[r²SCAN+D4] In4Ga2Se5S in Cm, monoclinic: electron band mass = 0.13 m_0
[PBE+D3(BJ)] Mo2S2SeTe in Cm, sheet, 1 layer (remark: doubtful): electron band mass = 1.01 m_0
[r²SCAN+D3(BJ)] 1T-HfS2 in P-3m1, sheet, 1 layer: electron band mass = 0.45 m_0
[GGA-PBE] Pb2HfTiO6 in I4/m, tetragonal (remark: doubtful): electron band mass = 0.90 m_0
[LDA] Bi3SbTe6 in Pm, monoclinic, 2D form, 2L: electron band mass = 0.08 m_0
[optB86b-vdW] W2MoS3Se3 in Cm, monoclinic (remark: doubtful): electron band mass = 0.54 m_0
[GGA-PBEsol] Zn3CdS3Se in Cm, monoclinic: electron band mass = 0.14 m_0
[optB88-vdW] Sc3Al2InN6 in C2/m, monoclinic: electron band mass = 0.46 m_0
[r²SCAN+rVV10] WMoS2Se2 in Pm, monoclinic (remark: doubtful): electron band mass = 0.63 m_0
[RPBE+D3] ordered InSe0.5S0.5 in R3m, rhombohedral: electron band mass = 0.12 m_0
[GGA-PBE] Cs4RbCa2As3 in I4/mmm, tetragonal (remark: doubtful: the gap is so narrow that the bands may be inverted): electron band mass = 0.18 m_0
[GGA-PBEsol] BaPbTiSnO6 in Pm, monoclinic: electron band mass = 0.47 m_0